- a-SiO2 functionalized with OH at 4.1 groups/nm², surface Si atom (bonded to 3 O, and to C of the adsorbate; 3.5 Å below the adsorbate-free surface's top heavy atom) beside reacted AlEt3 (split into C4H10Al (on O) and C2H5 (on Si)), at a coverage of 0.69/nm²: PBEsol ΔSCF on r2SCAN+rVV10 geometries (remark: its lab check passed, but had no case like this; one small patch, and a learned potential made the glass; the surface is metastable, as it has a lower form; other products may be lower) Si 2p3/2 XPS peak position on a binding-energy scale zeroed at the adsorbate-free surface's vacuum level and calibrated with one measured line 107.79 eV, Si 2p3/2 core-level shift with respect to the substrate line -0.80 eV
- amorphous InGaZnO4 with a low mass density of 5.24 g cm⁻³, Ga atom (bonded to 4 O; 3.91 Å from the defect) at interstitial H (charge -1; as H on metal; nearest metals Zn at 1.6 Å, Zn at 1.8 Å, Zn at 3.3 Å, Ga at 3.4 Å and Ga at 3.7 Å): DFT (r2SCAN) (remark: such values missed their lab check; a learned potential made the glass; usually not the lowest form at this charge) ⁷¹Ga NMR quadrupolar coupling parameter C_Q 20.1 MHz, quadrupolar asymmetry 0.54
- amorphous oxide with a metal composition of In:Ga:Zn = 1:1:4, O atom (bonded to 2 In and 2 Zn at 1.90 to 2.51 Å), undefected host, quenched structure no. 2: HSE06 on r2SCAN geometries (remark: such values missed their lab check; a learned potential made the glass; the sign means little, as η is near 1) ¹⁷O quadrupole coupling constant (C_Q) -2.76 MHz
- GaN(1-100) with an overlayer of SiO2, O atom (bonded to 2 Si at 1.61 Å with an angle of 119°; 1.6 Å into the amorphous SiO2 from the interface) in a stack: HSE06 ΔSCF (remark: atoms' shifts narrowly missed their lab check; one small model of the interface) O 1s BE shift (reference: mean peak position inside the amorphous SiO2 film) -0.08 eV
- AlCl3 over Pt(111) partly covered by a (2×2) O adlayer of one-quarter monolayer in fcc threefold hollows, molecularly adsorbed at 0.94 per nm²: r2SCAN+rVV10 (remark: not checked against measurements; counts from the monomer, though the vapour can be largely dimers) E_ad (negative values indicate attraction to the surface) -2.09 eV
- gas-phase reaction Co(MeCp)(C4H6) → Co(C4H6) + MeCp, C4H6: butadiene: r2SCAN-D4//PBE0-D3(BJ) (remark: not checked against measurements; a ground state's spin is unsure) bond dissociation enthalpy, ΔH_298 408.1 kJ/mol
- third saddle point along the reaction coordinate for Nb–O cleavage by HF2⁻ in water (Nb2O5 modeled as a NbO(OH)2-ONbO(OH)2 cluster), 3 further explicit waters, etchant at 1 mol/L, a path on which the metal first binds the new group; at this point: H transfer: B3LYP-D4/C-PCM Nb–O(leaving group) distance 2.009 Å, imaginary frequency (absolute value) 477 cm⁻¹
- Sb segregant at the coincidence interface between Cu(111) and β-Si3N4(0001), areal solute density 1/0.50 nm⁻², commensurate 9:1 surface cells, θ = 0°, ε(Si3N4) = -0.3%, -0.3%: DFT (PBEsol) (remark: the same calculation in r2SCAN missed its lab check; an idealized interface, with no sites tried inside the Si3N4; the conductor would break within itself first; the fracture surfaces are metastable; includes a transfer of charge that parted faces wouldn't have) Rice-Wang change in work of separation per solute atom, solute on the Si3N4 fracture surface (negative if embrittling) -0.11 eV